As1 Ca1 P1 Sr1 Zn1 in Cmc21, orthorhombic by r²SCAN -> As-site Vzz -10.8 ×10²¹ V/m², electric field gradient asymmetry η at the arsenic nucleus 0.39, abs(CQ) for As 80.9 MHz, highest-frequency As NQR line 41.5 MHz, P-site Vzz 5.16 ×10²¹ V/m², electric field gradient asymmetry η at the phosphorus nucleus 0.64
Zr2Co3Ni in R-3m by r²SCAN -> C11 284 GPa, C12 145 GPa, C13 97.1 GPa, C33 214 GPa, C44 60.7 GPa, C14 13.4 GPa
Mn1 W4 in I4/m, tetragonal by r²SCAN -> average spin moment per Mn atom including induced moments 2.34 Bohr magnetons
C8H7O9Tb in P-1, triclinic by r2SCAN+rVV10 -> effective hole mass along a direction tilted 3° from the normal to the b–c plane 1.3 m0, hole mass mh at 7° off the b-axis 6.9 m0, hole effective mass mh* at 7° from the (001) normal 37 m0
Co2 Sb2 Sc1 Ta1 in Pmn21, orthorhombic by r²SCAN -> heat of formation -0.58 eV per atom
ordered MgTe0.75Se0.25 in P-4m2, tetragonal by r2SCAN+SOC -> bandgap (r2SCAN, SOC included) 2.57 eV
Ga1 In1 Sr1 in Imm2, orthorhombic by r²SCAN -> abs(CQ) for Ga 5.43 MHz, highest-frequency Ga NQR line 2.76 MHz
Al3 C1 Sc3 in Fd-3m, cubic by r²SCAN -> real part of the dielectric function at 633 nm 7.8, absorptive part ε2 of the complex permittivity for 633 nm light 21
As1 Pt1 V6 in Pm-3, cubic by r²SCAN -> mean Bader atomic volume of vanadium 11.1 Å3, mean Bader atomic volume of platinum 22.2 Å3, mean Bader atomic volume of arsenic 19.1 Å3
Ca3 Rh4 Sb4 in Immm, orthorhombic by r²SCAN -> per-atom electron population of the occupied Rh(4d) states 8.6, rhodium 4d band centre (filled states only, Fermi level at zero) -2.19 eV, per-atom electron population of the occupied Sb(5s) states 1.6, antimony 5s band centre (filled states only, Fermi level at zero) -9.93 eV, per-atom electron population of the occupied Sb(5p) states 3.8, antimony 5p band centre (filled states only, Fermi level at zero) -3.34 eV
Mg1 Pt1 Zn2 in I4/mmm, tetragonal by r²SCAN -> density of states at the Fermi level 0.22 per eV per atom
Ca1 Cd2 K2 O4 in C2/m, monoclinic by r²SCAN -> electron density-of-states effective mass 0.55 m0, effective conduction band density of states (300 K) 1e+19 cm^-3, energy distance from the lowest conduction band to the next 2.39 eV, valence-band hole effective mass 4.0 m0, mh* (DOS) 5.7 m0, effective density of states in the valence band at 300 K 3.4e+20 cm^-3